## amorphous SiO2 with an OH coverage of 4.1 nm⁻², etch step (*O)2Si(OH)2 + HF(g) + NH3(g) → (*O)SiF(OH)2 + *OH + NH3(g) (HF breaking the Si-O back bond, with NH3 as the proton's relay), at a site where one Si atom starts bonded to O at 1.60, O at 1.63, O at 1.64, O at 1.64 Å, 1.45 nm² cell
r2SCAN+rVV10 results
remark: not checked against measurements; a proton is already shared or passed in the adsorbed state; one patch of a glass that a learned potential made; one site of one small amorphous model; the surface is metastable, as it has a lower form
co-adsorption energy of both molecules before reaction (negative if bound): -1.83 eV

## rutile tin(IV) oxide, Os substituting for Sn, net spin 1 μB at charge +3 and 0 μB at charge +2
HISS results
remark: such values missed their lab check
emission width at 0 K (electron capture at charge +3): 0.48 eV

## Au_4 supported on β-Si3N4 (10-10) with 4.5 NH2 per nm² and 4.5 NH per nm², lowest form found, unreacted with the surface
DFT-PBEsol results
remark: the same calculation in r2SCAN+rVV10 missed its lab check; may include a change of the surface itself
binding energy per atom against isolated adatoms (positive if bound): 1.45 eV
energy to detach one atom as an isolated adatom: 2.12 eV
energy per atom relative to the bulk metal: 1.07 eV
binding energy per atom against free atoms (positive if bound): 2.67 eV
energy to split into adsorbed clusters of 2 and 2 atoms: 0.08 eV

## the reaction AlH3(N(CH3)3)* → AlH3* + N(CH3)3* on Mo(110) precovered with 2.9 (CH3)3CN per nm², 1.75 nm² cell
RPBE//rev-vdW-DF2 results
remark: the clean surface was searched harder than the layer; only an estimate, as no saddle converged; the clean surface's cell may differ in width
energy of the transition state less that on the clean surface, both relative to the gas: 1.29 eV

## HfO2 (space group Pca21), La on Hf's site next to Y on Hf's site, charge -1, spin 1/2, about C1 symmetry
PBEsol on HSE06 geometries results
remark: this charge is never the stable one; the electron may be partly the host's own
net spin on all the Hf atoms: -0.01 electrons
net spin on all the La atoms: 0.04 electrons
net spin on all the O atoms: 0.97 electrons
net spin on all the Y atoms: 0.00 electrons

## cadmium(II) telluride, Te on the Cd site, charge 0, atom: Te with 3 Te at 2.94 Å, part of the defect
r2SCAN ΔSCF results
remark: such values missed their lab check, which had only other elements
core-level Te 3d binding-energy shift (relative to the perfect crystal): 0.62 eV
initial-state part of the Te 3d shift (relative to the perfect crystal): 0.72 eV
final-state (screening) part of the Te 3d shift (relative to the perfect crystal): -0.10 eV

## gas-phase abstraction pathway from SiH(CH3)3 + Br to Si(CH3)3 + HBr
collision-limit rate theory on PW6B95-D3(BJ)//ωB97X-D3(BJ) results
remark: no saddle was found, and the real rate may be far lower
log10 of an upper bound on the rate constant in cm³ molecule⁻¹ s⁻¹ (100 °C, high-pressure limit): -11.7
log10 of an upper bound on the rate constant in cm³ molecule⁻¹ s⁻¹ (200 °C, high-pressure limit): -10.9
log10 of an upper bound on the rate constant in cm³ molecule⁻¹ s⁻¹ (300 °C, high-pressure limit): -10.4
log10 of an upper bound on the rate constant in cm³ molecule⁻¹ s⁻¹ (400 °C, high-pressure limit): -10.0

## a-HfO2/1L-WS2 heterostructure, Hf atom (bonded to 5 O at 1.94 to 2.56 Å and 1 S at 2.93 Å; 2.0 Å from the defect's centre; 1.4 Å into the amorphous HfO2 from the interface) at an O dangling bond (backed by two Hf) (charge -1; 1.2 Å into the amorphous HfO2 from the interface) in a stack
HSE06 ΔSCF on HSE06+D3(BJ) geometries results
remark: atoms' shifts narrowly missed their lab check; one small model of the interface; the frozen core made Hf's shifts 21% too large in test molecules
core-level Hf 4f binding-energy shift (relative to the same atom without the defect): -0.73 eV

## the reaction TiCl4* → TiCl3* + Cl* on Si-terminated C54-TiSi2(111) precovered with 5.9 I per nm², 1.36 nm² cell
rev-vdW-DF2 results
remark: this method missed its lab check on clean surfaces' barriers; the layer has a lower arrangement that the search missed; only an estimate, as no saddle converged; it binds differently on the clean surface
energy of the transition state less that on the clean surface, both relative to the gas: 0.61 eV

## h-BN (space group P63/mmc), C on B's site next to Mg on B's site, at the measured lattice, charge +1, spin 1/2, about C1 symmetry
PBEsol on HSE06 geometries results
net spin on all the B atoms: 0.05 electrons
net spin on all the C atoms: 0.00 electrons
net spin on all the Mg atoms: 0.01 electrons
net spin on all the N atoms: 0.94 electrons

## ring species CH(SiCl)CHCHCHCH adsorbed on HfSi(210) with Si as the outermost layer (b axis shortest, a axis longest)
rev-vdW-DF2 results
longest C-C bond length within the adsorbate: 1.49 Å

## HI(ads) → H(ads) + I(ads) over Rh(111) at 3.0 nm⁻² CH2CHCH2 precoverage, 1.01 nm² cell
r2SCAN+rVV10//rev-vdW-DF2 results
remark: the same calculation in rev-vdW-DF2 missed its lab check on clean surfaces' barriers; the saddle is mainly another motion than the bond's breaking; the slab's lower magnetic state isn't used
reverse activation barrier from the separately adsorbed products: 2.43 eV

## reaction H2* + I* → HI* + H* on Al/Cu-terminated η2-CuAl(001) (axes b < c < a)
optB88-vdW//rev-vdW-DF2 results
remark: the same calculation in rev-vdW-DF2 missed its lab check
activation barrier from the separately adsorbed reactants: 1.40 eV

## Si3H8 adsorbed on Ru/Si-terminated CsCl-type RuSi(110) precovered with 3.1 PF3 per nm², 0.97 nm² cell
optB88-vdW//rev-vdW-DF2 results
remark: the same calculation in rev-vdW-DF2 missed its lab check on clean surfaces; an adsorbate has partly split; it may split as it lands
adsorption energy (negative if bound): -2.10 eV
change in adsorption energy from the clean surface (positive if weaker): 1.38 eV

## [Pb(H2PO4)(H2O)4]⁺(aq) + H2PO4⁻(aq) ⇌ [Pb(H2PO4)2(H2O)3](aq) + H2O, ligand, in any protonation state: phosphate
ωB97M-V/SMD//B3LYP-D4 with 12 explicit outer waters results
remark: this method missed its lab check; the method's mean absolute error on like measurements is 2.5 log units
log10 of the binding constant at 25 °C: 2.5
standard Gibbs energy of reaction at 25 °C: -14.4 kJ/mol

## surface-fluorinated monoclinic ZrO2(-111) (F coverage: 18.0 atoms/nm²), ligand transfer F* + Zn(C2H5)2 → C2H5* + ZnF(C2H5), which hands C2H5 to a top Zr atom (originally bonded to 5 F and 3 O), 1.33 nm² cell
r2SCAN+rVV10 results
remark: the starting site has a lower form; the surface is metastable, as it has a lower form
C-Zr distance at the transition state (a bond that the reaction forms): 2.50 Å
Zn-F distance at the transition state (a bond that the reaction forms): 2.02 Å
Zn-C distance at the transition state (a bond that the reaction breaks): 2.23 Å
F-Zr distance at the transition state (a bond that the reaction breaks): 2.03 Å
lower bound on the transition state's imaginary frequency: 45 cm-1

## gaseous YCl3, name: yttrium trichloride
binary-encounter-Bethe (BEB) theory on G0W0 levels//ωB97X-D3(BJ) results
remark: not checked against measurements
total electron-impact ionization cross section at 12 eV: 0.0420 Å²
total electron-impact ionization cross section at 15 eV: 2.45 Å²
total electron-impact ionization cross section at 20 eV: 6.19 Å²
total electron-impact ionization cross section at 30 eV: 10.7 Å²
total electron-impact ionization cross section at 50 eV: 14.1 Å²
total electron-impact ionization cross section at 70 eV: 14.6 Å²

## aluminium antimonide, Hf substituting for Al, charge +1, no free-carrier scattering, 1e20 defects/cm³, 300 K, relaxation-time approximation
PBEsol (partly with r2SCAN force constants) + T-matrix and Boltzmann transport results
remark: the same calculation in r2SCAN missed its lab check on dopants that give free carriers; the defect's scattering is probably a little low
phonon frequency (below which 50% of the heat is carried): 1.1 THz
phonon mean free path (below which 50% of the heat is carried): 150 nm

## one Re atom on unsupported monolayer hexagonal BN containing a Stone-Wales defect, at the transition state for passing through
r2SCAN+rVV10 results
deformation energy of the sheet: 9.64 eV

## amorphous GeO2, one He atom, at one cell's bottleneck, in a ring of 6 Ge and 6 O atoms, centred 2.1 Å from the nearest atom of the undisturbed glass, closest contact He to O 2.43 Å
r2SCAN on r2SCAN+rVV10 geometries results
remark: not checked against measurements; a learned potential made the glass
barrier to permeation (highest point of the easiest path through the glass, relative to the free gas): 0.22 eV
barrier to diffusion (highest point of the easiest path through the glass, relative to the lowest site): 0.22 eV

## H loss from adsorbed SiH3Cl to give SiH2Cl* and H* on Ni/Si-terminated NiSi(111) with 7.8 atoms/nm² of predeposited Ni, 1.16 nm² cell
optB88-vdW//rev-vdW-DF2 results
remark: not checked against measurements; an adsorbed state may be short-lived; it may split as it lands
reaction energy (each species adsorbed separately): -0.97 eV

## Ge(100)-p(2×2) with tilted dimers and no adsorbates, reaction SiH(NMe2)3 → SiH(NMe2)2* + NMe2* (dissociative adsorption), 1.28 nm² cell
r2SCAN+rVV10 results
zero-point correction to the activation barrier (from the adsorbed state): -0.04 eV
zero-point correction to the transition-state energy (relative to the separated reactants): -0.01 eV
zero-point correction to the adsorption energy before reaction: 0.04 eV
zero-point correction to the reaction energy (from the separated reactants to the product): -0.01 eV

## C-type yttrium sesquioxide, complex of a H interstitial defect and a H interstitial defect, charge +1, spin 1/2, about C1 symmetry, nucleus: H with 6 O at 2.33 to 2.59 Å and 4 Y at 2.40 to 2.46 Å, part of the defect and with the most spin
PBEsol on HSE06 geometries results
remark: this charge is never the stable one
isotropic ¹H hyperfine coupling a: 873 MHz
axial ¹H hyperfine coupling b (A∥ = a + 2b): 0.65 MHz
net spin on the atom (in its Voronoi cell): 0.500 electrons

## the gas-phase protolysis TaCp(CO)4 + HCl → TaCl(CO)4 + CpH
PW6B95-D3(BJ)//ωB97X-D3(BJ) results
remark: the same calculation in ωB97M-V missed its lab check on activation energies
activation enthalpy at 298 K (from separated reactants, singlet path): 149.6 kJ/mol

## aqueous Ga-Sb scission with H3PO4 as the etching species (GaCl2(H2O)-SbH2 cluster for GaSb), 3 further explicit waters, etchant at 1 mol/L, a path on which the metal first binds the new group
LC-ωPBE-D3(BJ)/SMD//B3LYP-D4 results
remark: this method missed its lab check; includes the metal's uptake of water; the metal may hold too few waters
Gibbs energy of the product complex relative to the separated reactants (25 °C): -4.6 kJ/mol

## the aqueous oxidation of the Si-C bond of Si(OH)2F-CH2SiH3 (a cluster model of SiC or SiCO) by H2O2, 3 further explicit waters, etchant at 1 mol/L, multistep oxidation
ωB97M-V/SMD//B3LYP-D4 results
remark: this method missed its lab check; the change with temperature is unreliable; probably too high, as this functional overestimates saddles with a long O-O bond
Gibbs energy barrier at 80 °C (largest rise from the reactants or any minimum reached first): 155.0 kJ/mol
log10 of the Eyring rate per bond in s⁻¹ (80 °C, 1 mol/L of etchant): -10.1

## amorphous In-Ga-Zn oxide (In:Ga:Zn = 1:4:1), O atom (bonded to 2 Ga and 1 Zn; to 2 Ga and 2 Zn without the defect; 2.71 Å from the defect) at an O vacancy holding two H (charge 0; as two H on metals; the missing O was bonded to 1 In, 1 Ga and 2 Zn; nearest metals Zn at 1.9 Å, Zn at 2.0 Å, In at 2.2 Å, Ga at 2.3 Å and Ga at 3.6 Å)
LAK on r2SCAN geometries results
remark: such values missed their lab check; a learned potential made the glass; includes a lasting rearrangement of the glass
quadrupole coupling C_Q of ¹⁷O: 4.77 MHz

## OsAl (space group No. 221), Re diffusion by exchange with a vacancy, starting from Re on Os's site and a vacancy of Os, whose lowest pair has Re moved to Al's site
PBEsol on r2SCAN geometries results
remark: the same calculation in r2SCAN missed its lab check; an upper bound
activation energy of diffusion at a fixed vacancy concentration: 2.91 eV

## copper dialuminide (space group No. 140), vanadium substituting for Cu
RPBE on r2SCAN geometries results
magnetic moment of V: 1.17 μB

## Hf0.5Zr0.5O2:Ca (Pca2₁, 6.25% cation-site substitution, 3.12% of O sites vacant for charge balance), clamped to the polar phase's (111) plane at 0% biaxial strain, in its own lowest orientation, one quasi-random Hf15Zr15Ca2O62 cell
HSE06 on r2SCAN+rVV10 geometries results
remark: not checked against measurements
energy relative to the polar Pca21 film: 0.0 meV per formula unit

## Zn_Si near the a-SiO2/a-InGaZnO4 interface, 1.0 Å into the amorphous SiO2 from interface 1, at a site bonded to 4 O, Fermi level at the VBM of amorphous InGaZnO4, against hcp Zn and Si
DFT (r2SCAN) results
remark: one site in one model; not checked against measurements
formation energy (charge -1): 8.83 eV

## clean GaAs(110) surface, reaction PH3(g) → PH2* + H* (dissociative adsorption; PH2 goes to the In atom and H to the As atom) at two bonded surface atoms (bare In and bare As), 1.35 nm² cell
transition-state theory on rev-vdW-DF2//r2SCAN+rVV10 results
remark: r2SCAN+rVV10 missed its lab check on barriers
log10 of the rate of crossing the barrier in s⁻¹ (from the gas at 1 Torr, per free site, 400 °C): -3.6
log10 of the rate of crossing the barrier in s⁻¹ (from the gas at 1 Torr, per free site, 550 °C): -2.4
log10 of the rate of crossing the barrier in s⁻¹ (from the gas at 1 Torr, per free site, 700 °C): -1.6